Simulation summary

## CuSc<sub>6</sub>Te<sub>2</sub> (P-62m)
MACE-MPA-0 (machine-learned potential) results
compression modulus: 67 GPa

## AlCuNiIr(110) slab (F-43m), 8.2 Å film
PBEsol results
specific surface energy: 2.2 J m-2

## ordered Cd<sub>0.2</sub>Hg<sub>0.4</sub>Zn<sub>0.4</sub>Te(100) slab (C2), 15.0 Å film
AM05 results
ionization potential (IP): 5.1 eV

## InPd (C2/m), neutral Pd-on-In antisite defect (next to 5 In and 6 Pd), 30-atom cell
PBEsol results
DOS within ~0.4 eV of E<sub>F</sub>: 0.403 states/eV per atom

## ordered Mg<sub>0.25</sub>Zn<sub>0.75</sub>Se<sub>0.5</sub>Te<sub>0.5</sub> (Cm)
r²SCAN-L results
calculated largest gap near E<sub>F</sub>: 0.859 eV
calculated highest occupied to lowest unoccupied eigenvalue gap: 0.859 eV

## Bi<sub>2</sub>FeBa<sub>3</sub>O<sub>9</sub> (P-3m1), neutral vacant O site (next to 1 Fe), 30-atom cell, from the pure elements
MS0 results
remark: doubtful: it includes the strain energy of another functional's geometry
E<sub>f</sub>: 1.6 eV

## ordered Ta<sub>0.5</sub>Nb<sub>1.5</sub>CN (P-6m2)
r²SCAN results
DOS within ~0.2 eV of E<sub>F</sub>: 0.392 states/eV per atom

## CaO2, (001) film, about 14 Å thick, with Mg for the outermost Ca
HSE06 results
calculated direct gap E<sub>g</sub>,dir: 4.317 eV